First-principles data

With B3LYP-D4/C-PCM with 12 explicit outer waters, we obtain for the [Bi(OH)2(H2O)4]⁺ cation in water (roughly octahedral, singlet) a mean Bi–OH bond distance of 2.195 Å, an average bismuth–water bond length of 2.618 Å, an average hydrogen-bond number ⟨NHB⟩ (donor: solute, acceptor: outer waters) of 9.5 and an average number of solute–outer water hydrogen bonds with the solute as acceptor of 7.